DFT results

DFT (PBEsol) predicts that lutetium molybdenum tungsten nitride (Lu₂MoWN₆) (space group R3, #146) has an E_mix (ref. LuWN₃ and LuMoN₃, both R3c) of 2.218 meV/atom.